SevenNet-0+D3(BJ) (machine-learned potential) run on triclinic C6H6Ga2F2O4 (P-1) (remark: without LO-TO splitting) finished: highest Γ-point phonon frequency = 3286 cm⁻¹
EV93 run on triclinic C10H10Br2N2 (P-1), at p = 2 GPa finished: calculated lowest direct bandgap = 0.961 eV
OFR2 run on hexagonal Zn4Sc3Si2 (P-62m) finished: DOS near EF (about ±0.2 eV) = 0.354 states/eV per atom
r2SCAN run on orthorhombic SnAg2MgTe4 (Ama2) finished: energy relative to the I-4 ordering = 6.352 meV atom⁻¹
MVS run on monoclinic Hg2Cd2Se3S (Pm) finished: electron effective mass m* = 0.12 m_0
r2SCAN run on trigonal GeSi5 (P3m1), lattice fixed to that of SnSi5 finished: nearest-neighbor distance averaged over all atoms = 2.430 Å, average of the 4 shortest interatomic distances from the Ge site = 2.453 Å
LDA run on tetragonal SnAsO4 (I-4m2) finished: DOS near EF (about ±0.2 eV) = 0.146 states/eV per atom
LDA run on hexagonal neon (P6_3/mmc) finished: calculated lowest direct bandgap = 12.00 eV; vs lab value: Ne (fcc, Fm-3m): band gap 21.69 eV
r2SCAN run on La4CuPdSn8 (Cm) finished: DOS near EF (about ±0.4 eV) = 0.349 states/eV per atom
SG4 run on tetragonal Ir2SrP2 (I4/mmm), +1.5% uniaxial strain parallel to [110] finished: calculated bandgap energy = 0.0 eV
r2SCAN+D3(BJ) run on C2H4N2S2 (P21/c), at 1 GPa finished: maximum first-shell N–neighbour separation r_max = 1.031 Å, volumetric change = -6.675 %
HSE06 run on ZrMo2SnS8 (P2/m), at 4 GPa finished: calculated bandgap energy = 0.0 eV